Compound; Space group; System; observed; Method; Remark; Result
CdMo2O8Zn; P2; -; -; MS2; -; theoretical E_gap 2.42 eV
GeSi4; Cm; neutral lithium at an interstitial site, 30-atom cell; -; PBE; -; max. displacement of host atoms 0.099 Å
brookite O2Ti; -; (010) face, 4.6 Å film; O2Ti (anatase, I41/amd): ionisation energy = 7.3 eV (valence band maximum relative to vacuum); PBE+U; -; ionization potential 8.02 eV
Ag2CdO4Ti; P-3m1; gallium on the titanium site, 1 in 4; -; PBE; -; density of states within about 0.4 eV of the Fermi energy 0.636 states/eV per atom
GaInSeTe; P3m1; two-dimensional crystal, 1 layer; -; PBE+D3; -; effective mass of electrons 0.16 m_0
MgCd2Zn3O6; Cm; -; -; PBEsol; -; theoretical E_gap 0.49 eV
Br6MgSn2; P-31m; -; -; PBEsol; -; "lattice parameter a 7.111 Å; lattice constant c 6.293 Å; crystallographic density D_x 4.466 g/cm³; average nearest-neighbor distance 2.753 Å; closest atom–atom distance 2.695 Å"
zinc-blende CdSe; F-43m; (110) face, 4.4 Å film; -; SevenNet-l3i5 (machine-learned potential); -; surface energy σ 0.22 J/m²
CrSe2Te2V; P-6m2; neutral vanadium vacancy defect, 24-atom cell, from the pure elements; -; LDA; doubtful: it includes the strain energy of another functional's geometry; formation enthalpy 1.56 eV
InAlPAs; P3m1; (11-20) surface, 8.2 Å film; -; GLLB-SC; -; theoretical E_gap 2.59 eV
GeMn2Si; P21; (100) face, 4.6 Å film; -; LDA; doubtful: it includes the strain energy of another functional's geometry; surface energy σ 2.13 J/m²
GeN8Si5; Pm; neutral germanium-on-silicon antisite (site 5 of 5), 28-atom cell, from the pure elements; -; PET-OMat-S (machine-learned potential); -; formation enthalpy 2.65 eV